Calculated properties

An O atom (bonded to 2 Ga and 1 Zn; 2.75 Å from the defect) at an O vacancy holding two H (charge +2; as one H on metal and a hydroxyl; the missing O was bonded to 1 Ga and 2 Zn; nearest metals Ga at 1.8 Å, Zn at 2.5 Å, Zn at 2.8 Å, In at 3.1 Å and Ga at 3.7 Å) in underdense amorphous InGaZnO4 of density 4.75 g/cm³ was studied in HSE06 on r²SCAN geometries (remark: such values missed their lab check; a learned potential made the glass), where its quadrupole coupling C_Q of ¹⁷O equals 5.74 MHz.

Within DFT-PBEsol, a suspended (110)-oriented film, 0.4 nm in thickness, of cobalt monoaluminide (Pm-3m, #221) (2 atomic layers) (remark: functionals differ widely on its moments) is found to have a largest atomic magnetic moment of 0.53 μB, a lowest atomic magnetic moment (negative if opposed to the largest) of -0.01 μB and a net sum of the atomic magnetic moments (per 4-atom cell) of 1.04 μB.

Within r²SCAN+rVV10//rev-vdW-DF2, SiH4* + F* → SiH3* + HF* on Mo(111) (remark: the same calculation in rev-vdW-DF2 missed its lab check; the barrier may be far too high, as the path may not begin at the reactant's lowest pose; probably too high; only an estimate, as no saddle converged) is found to have an activation barrier from the separately adsorbed reactants of 0.47 eV.

Within r²SCAN+rVV10, trisilylamine adsorbed on bare Si(100), with buckled dimers (p(2×2)) (coverage 0.85 per nm², reacted: split into Si3NH8 (on Si) and H (on Si), 1 Si-H bond opened) (remark: this method missed its lab check; other products may be lower) is found to have a reactive adsorption energy from the gas (negative if exothermic) of -2.77 eV.

Within HSE06 ΔSCF on r²SCAN+rVV10 geometries, a C atom (bonded to H, O and 2 C) of intact adsorbed AlMe2(OiPr) on hydroxyl-covered (0001) face of alpha-Al2O3 bearing 15.3 bridged OH groups per square nanometre (coverage 0.73 per nm²) (remark: its lab check passed, but had no case like this) is found to have a core-level C 1s binding energy (from the vacuum level of the adsorbate-free surface, calibrated to one measured line) of 290.54 eV.

Within PBEsol + Boltzmann transport with a constant mean free path, tetragonal tungsten silicide (r2SCAN structure) (remark: the same calculation in r2SCAN missed its lab check) is found to have an ordinary weak-field Hall coefficient at 295 K (negative if electron-like) (field along a) of -10.7 ×10⁻¹⁰ m³/C, an ordinary weak-field Hall coefficient at 295 K (negative if electron-like) (field along c) of 29.6 ×10⁻¹⁰ m³/C and an ordinary weak-field Hall coefficient at 295 K (negative if electron-like) (averaged over directions) of 2.74 ×10⁻¹⁰ m³/C.

Within PBEsol ΔSCF on r²SCAN+rVV10 geometries, a surface Si atom (bonded to 4 O, and to Cl of the adsorbate; 1.5 Å below the adsorbate-free surface's top heavy atom) beside intact adsorbed MoOCl4 on dried amorphous SiO2, with strained, exposed Si and 1.4 free OH per nm² (coverage 0.69 per nm²) (remark: its lab check passed, but had no case like this; one small patch, and a learned potential made the glass; the surface is metastable, as it has a lower form; at best metastable, as a reacted form is lower) is found to have a core-level Si 2p3/2 binding energy (from the vacuum level of the adsorbate-free surface, calibrated to one measured line) of 109.40 eV and a core-level Si 2p3/2 binding-energy shift (relative to the substrate's own line) of 0.82 eV.

the reaction Al(acac)* → Al* + acac* on Ru(10-11) (acac: acetylacetonate) was studied in r²SCAN+rVV10//rev-vdW-DF2 (remark: the same calculation in rev-vdW-DF2 missed its lab check; the barrier may be too low, as DFT didn't follow the whole path), where its activation barrier from the adsorbed reactant equals 1.46 eV.

an adlayer of OH on Al/Sc-terminated Al3Sc(111) (1.16 nm² cell) was studied in r²SCAN+rVV10//rev-vdW-DF2 (remark: not checked against measurements), where its mean formation energy per adsorbate (0.9 per nm², against H2O(g) and H2(g)) equals -1.62 eV, its mean formation energy per adsorbate (3.4 per nm², against H2O(g) and H2(g)) equals -1.57 eV, its mean formation energy per adsorbate (6.9 per nm², against H2O(g) and H2(g)) equals -1.54 eV, its mean formation energy per adsorbate (10.3 per nm², against H2O(g) and H2(g)) equals -1.51 eV and its mean formation energy per adsorbate (13.8 per nm², against H2O(g) and H2(g)) equals -1.46 eV.

Within DFT (r2SCAN), Pd2CaAs2 (I4/mmm, #139) (r2SCAN structure) is found to have a ballistic conductance per area (across the (001) plane) of 0.625 ×10¹⁵ S/m², a ballistic conductance per area (across the (100) plane) of 0.461 ×10¹⁵ S/m², a ballistic conductance per area (across the (110) plane) of 0.468 ×10¹⁵ S/m², a ballistic conductance per area (across the (101) plane) of 0.489 ×10¹⁵ S/m² and a ballistic conductance per area (across the (111) plane) of 0.477 ×10¹⁵ S/m².

Within HSE06-D3//r²SCAN+rVV10, hydroxylated monoclinic HfO2(-111) with 2.3 terminal OH, 2.3 bridging OH and 2.3 H2O per nm², with C2H6 adsorbed (coverage 0.76 per nm², intact) (remark: not checked against measurements) is found to have an adsorption energy (negative if bound) of -0.39 eV.

an O vacancy near the interface of a-Al2O3 on In2O3(001) in the bixbyite (Ia-3) structure (1.2 Å into the amorphous Al2O3 from interface 1, total charge +2, reaction: H in the O vacancy + H on a nearby anion → the vacancy + H2) was studied in HSE06 + transition-state theory with a kT/h prefactor (remark: one path at one site in one model; not checked against measurements), where its log10 of the zero-point-corrected reverse rate per second (at 125 °C) equals 8.0 and its log10 of the zero-point-corrected reverse rate per second (at 400 °C) equals 10.2.

Within BEEF-vdW on rev-vdW-DF2 geometries, an ordered monolayer of the phosphonic acid C12H27O3P (R-PO(OH)2 → RPO3H* + ½ H2, R = dodecyl) on Cu(111) (clean surface) (remark: this kind of calculation missed its lab check) is found to have a packing density with the lowest energy per molecule (out of 3.64, 4.55 and 5.21) of 3.64 molecules/nm².

magnesium- and tin-codoped wurtzite GaN, with 4.17% and 4.17% of cation sites occupied, respectively (stress-free, one quasi-random Ga44Mg2Sn2N48 cell, single domain) was studied in DFT-PBEsol (remark: the same calculation in r2SCAN+rVV10 missed its lab check), where its piezoelectric constant d33 equals 3.1 pm/V, its piezoelectric constant d31 equals -1.6 pm/V, its piezoelectric constant d15 equals -3.6 pm/V and its piezoelectric constant d33,f of a clamped film (along c) equals 2.29 pm/V.

the aqueous conversion of [InF3(H2O)4] (pentagonal bipyramidal, singlet) to [InF3(H2O)2] (trigonal bipyramidal, singlet) (balanced by liquid water) was studied in PBE0-D3(BJ)/SMD//B3LYP-D4 with no outer waters (remark: not checked against measurements), where its standard Gibbs energy change at 25 °C equals -9.1 kJ/mol.

Within r²SCAN with semicore states, a Zn atom (bonded to 5 O at 2.04 to 2.15 Å) in amorphous In-Zn-O with In:Zn = 1:1 (defect-free, quenched sample 3) (remark: such values missed their lab check; a learned potential made the glass) is found to have a quadrupole coupling C_Q of ⁶⁷Zn of 16.0 MHz.

the reaction star-C4* → CCC* + C* on Si-terminated C54-TiSi2(111) (star-C4: three bare carbon atoms around a fourth) was studied in harmonic transition-state theory on RPBE//rev-vdW-DF2 (remark: the surface itself rearranges), where its log10 of the forward rate constant in s⁻¹ (200 °C) equals 2.6, its log10 of the forward rate constant in s⁻¹ (300 °C) equals 4.5, its log10 of the forward rate constant in s⁻¹ (400 °C) equals 5.8 and its log10 of the backward rate constant in s⁻¹ (300 °C, per site at unit coverages) equals 3.8.

Within r²SCAN+rVV10, a C atom (bonded to F and 2 C, and to Rh of the surface; one of 2 alike) of intact adsorbed hexafluorobutadiene on adsorbate-free Rh (111) facet (coverage 1.01 per nm²) is found to have a bond length C-F of 1.38 Å, a shortest bond length C-C of 1.50 Å, a longest bond length C-C of 1.51 Å, a bond length C-Rh (to the surface) of 2.07 Å and a height above the adsorbate-free surface's top heavy atom of 2.0 Å.

An O atom (bonded to 1 In and 2 Ga; 3.21 Å from the defect) at an O vacancy holding one H (charge -1; as H on metal; the missing O was bonded to 2 Ga and 1 Zn; nearest metals Zn at 1.9 Å, Ga at 2.0 Å, Ga at 2.7 Å, Ga at 3.2 Å and In at 3.4 Å) in a-InGaZnO (In:Ga:Zn = 1:3:2) was studied in DFT (r2SCAN) (remark: not checked against measurements; a learned potential made the glass; metals trap two of the electrons, and in HSE06 such forms are almost never as stable as charge +1; without the cell's charged background, about 0.2 eV higher per unit of positive charge; with the core hole its sign may differ), where its initial-state O 1s binding-energy shift (relative to its element's mean in the defect-free film) equals -0.06 eV and its initial-state O 1s binding-energy shift (relative to the same atom without the defect) equals 0.03 eV.

an adatom of Al on free-standing monolayer GaSe was studied in r²SCAN+rVV10 + spin-orbit coupling (remark: such values missed their lab check), where its transition level above valence band (+2/+1) equals -0.75 eV, its transition level below conduction band (+2/+1) equals 3.32 eV, its transition level relative to the vacuum level (+2/+1) equals -6.81 eV, its transition level above valence band (+1/-1) equals 1.91 eV, its transition level below conduction band (+1/-1) equals 0.66 eV and its transition level relative to the vacuum level (+1/-1) equals -4.15 eV.

Within DFT-PBEsol, calcium- and zirconium-codoped wurtzite GaN, with 16.7% and 16.7% of cation sites occupied, respectively (stress-free, one quasi-random Ga32Ca8Zr8N48 cell) (remark: not checked against measurements) is found to have a static permittivity perpendicular to c (at fixed strain) of 12.26 and a static permittivity along c (at fixed strain) of 15.21.

Within DFT (r2SCAN), a substitutional nitrogen impurity (N_O) in an amorphous oxide of In and Ga in the atomic ratio 1:1 (at an O site originally bonded to Ga at 1.83 Å, In at 2.09 Å, In at 2.10 Å, Fermi level at the conduction band minimum, against ½N2 and ½O2) (remark: a learned potential made the glass; not checked against measurements, and a related check on crystals missed; one site in one model; includes a lasting rearrangement of the glass; the holes would rather be in the valence band) is found to have a formation energy (charge +1) of 6.21 eV.

Within HSE06 ΔSCF on r²SCAN geometries, an In atom (with a share of the trapped electrons; neighbours O at 2.16, 2.22 and 2.26 Å; H at 2.28 Å; nearest metal In at 2.80 Å; 1.71 Å from the defect) at an O vacancy holding one H (charge -1; as H on metal; the missing O was bonded to 2 In and 1 Zn; nearest metals In at 1.7 Å, In at 2.1 Å, Zn at 2.1 Å, In at 3.4 Å and In at 3.5 Å) in a-InGaZnO (In:Ga:Zn = 4:2:3) (remark: not checked against measurements; a learned potential made the glass; metals trap two of the electrons, and in HSE06 such forms are almost never as stable as charge +1; without the cell's charged background, about 0.2 eV higher per unit of positive charge) is found to have a core-level In 3d binding-energy shift (relative to its element's mean in the defect-free film) of 0.19 eV.

hexagonal 2H-MoSe2 (P63/mmc) with Mo sites 3.12% occupied by Ta (5.0×10²⁰ dopants/cm³) (bulk layered crystal, periodic array of neutral dopants, at the undoped r2SCAN+rVV10 lattice, no spin-orbit coupling) was studied in LAK on r²SCAN+rVV10 geometries (remark: not checked against measurements), where its shift of the valence band edge on doping (aligned at the host's cores) equals 0.058 eV, its spectral weight kept by the valence band edge equals 96 %, its share of the valence band edge on Ta equals 2.4 %, its shift of the conduction band edge on doping (aligned at the host's cores) equals 0.027 eV, its spectral weight kept by the conduction band edge equals 98 % and its share of the conduction band edge on Ta equals 0.4 %.